Calculated properties

KY2CuS4 (Cmcm), (130) surface, ending in half a plane of Cu over K, from the bulk band edges / HSE06 / VBM depth below vacuum 4.9 eV
SbO₂ (antimony tetroxide) (Pnna), (011) surface plane, outermost layer 0.5 O (out of 2 O), subsurface half a plane of Sb, 1.5 O (out of 2 O) and Sb, from the bulk band edges / HSE06 / VBM depth below vacuum 8.3 eV
MgZn2Se3 (Cc), (33-1) surface, ending in MgZn2Se3 over MgZn2Se3, from the bulk band edges / r²SCAN / VBM depth below vacuum 6.2 eV
Nb₄Ag₂O₁₁(101̄4) surface (R3̄c), outermost layer O, subsurface Ag, from the bulk band edges / r²SCAN / VBM depth below vacuum 6.6 eV
Al₈Sr₁₄Ge₃(101̄1) surface (R3̄), outermost layer SrAl (out of Sr₃Al₂), subsurface Al, from the bulk band edges / HSE06 / VBM depth below vacuum 2.9 eV
ScAgBaTe₃(101̄) surface (P2₁/m), outermost layer Ba, subsurface Te, from the bulk band edges / HSE06 / VBM depth below vacuum 3.0 eV
SrBaAs₂(112̄0) surface (P6̄2m), outermost layer half a plane of Sr, subsurface 2 Sr, from the bulk band edges / HSE06 / VBM depth below vacuum 2.8 eV
NaH (Fm-3m), (210) surface, ending in NaH over NaH, from the bulk band edges / HSE06 / VBM depth below vacuum 5.0 eV
K₂H₇P₃O₉(101) surface (P1̄), outermost layer HO (out of HO₃), subsurface half a plane of H, PO, H, 2 O, half a plane of H, 2 O (out of HO₃) and K, from the bulk band edges / r²SCAN / VBM depth below vacuum 7.7 eV
PdFeTeO₆(101) surface (P4₂nm), outermost layer O, subsurface FeO, from the bulk band edges / HSE06 / VBM depth below vacuum 7.7 eV
montroydite (mercuric oxide) (Pnma), (010) surface plane, outermost layer HgO, subsurface HgO, from the bulk band edges / r2SCAN+rVV10 / VBM depth below vacuum 5.8 eV
Ni₄Hf₃Sb₄(001) surface (I4̄2m), outermost layer half a plane of Ni, subsurface Sb, from the bulk band edges / HSE06 / VBM depth below vacuum 4.3 eV
MgCuLaSe₃(001) surface (P2₁/m), outermost layer Se, subsurface MgSe, from the bulk band edges / r²SCAN / VBM depth below vacuum 5.1 eV
V₂O₅H₂(001) surface (C2/m), outermost layer H, subsurface O, from the bulk band edges / r2SCAN+U+rVV10 / VBM depth below vacuum 4.7 eV
Ca2CrHfO6 (P21/c), (001) surface, ending in O over 2 Ca, from the bulk band edges / r2SCAN+U / VBM depth below vacuum 3.9 eV
GaInZnTeSe₃(001) surface (P1), outermost layer half a plane of Ga, subsurface 2 Se, from the bulk band edges / r2SCAN+rVV10 / VBM depth below vacuum 6.3 eV
CoC₈O₄F₄·4H₂O(011) surface (P1̄), outermost layer F, subsurface H, from the bulk band edges / HSE06 / VBM depth below vacuum 7.0 eV
NbLaBa₂O₆(111̄) surface (C2/m), outermost layer O, subsurface 2 Ba, from the bulk band edges / HSE06 / VBM depth below vacuum 4.7 eV
Fe₂GeO₅(001) surface (P1̄), outermost layer 2 O, subsurface Fe and O, from the bulk band edges / r2SCAN+U / VBM depth below vacuum 7.2 eV
Cd₄TeSeS₂(110) surface (I4̄2m), outermost layer Cd₂TeSe, subsurface Cd, from the bulk band edges / r2SCAN+rVV10 / VBM depth below vacuum 6.0 eV
TiCr₂La₂BaO₉(111) surface (Cmmm), outermost layer O (out of BaTiO), subsurface half a plane of O, LaCr (out of LaCrO) and 2 O, from the bulk band edges / r2SCAN+U / VBM depth below vacuum 5.2 eV
PbCl2-type europium(II) chloride(100) surface, outermost layer Cl, subsurface Cl, from the bulk band edges / HSE06 / VBM depth below vacuum 6.5 eV
brookite TiO2 (Pbca), (010) surface, ending in O over Ti, from the bulk band edges / HSE06 / VBM depth below vacuum 8.8 eV; vs expt.: TiO2 (anatase, I41/amd): ionisation energy = 7.3 eV (valence band maximum relative to vacuum)
AgCsF₃(101) surface (I4/mcm), outermost layer half a plane of F, subsurface half a plane of Ag, half a plane of F and CsF, from the bulk band edges / r²SCAN / VBM depth below vacuum 6.3 eV
trirutile lithium hexafluorotitanate(110) surface, outermost layer F, subsurface 2 F, from the bulk band edges / HSE06 / VBM depth below vacuum 11.4 eV
C12H12Cl4Cu2N6 (C2/c), (110) surface, ending in H over H (out of CH2), N, H, CH (out of CH2), C and 2 C, from the bulk band edges / HSE06 / VBM depth below vacuum 6.1 eV
MnCa₃N₃(001) surface (Cmcm), outermost layer MnCa3N3, subsurface MnCa3N3, from the bulk band edges / HSE06 / VBM depth below vacuum 4.0 eV
Sn₂Ag₃Ge₃P₆(211) surface (I4̄3m), outermost layer Ge₂P₂, subsurface 2 Ag, from the bulk band edges / r²SCAN / VBM depth below vacuum 4.9 eV
tetragonal SiS2 (I-42d), (110) surface, ending in S over Si, from the bulk band edges / HSE06 / VBM depth below vacuum 8.1 eV
BiNiO3 (P-1), (-112) surface, ending in half a plane of O over half a plane of O, 2 O and O, from the bulk band edges / r2SCAN+U / VBM depth below vacuum 5.9 eV
BiAs₃S₆(101̄) surface (P2₁/m), outermost layer As, subsurface S, from the bulk band edges / HSE06 / VBM depth below vacuum 5.4 eV
Cu₂MgSnS₄ (copper magnesium tin sulfide) (I4̄2m), (102) surface plane, outermost layer Cu₂MgSnS₄, subsurface Cu₂MgSnS₄, from the bulk band edges / r²SCAN / VBM depth below vacuum 5.4 eV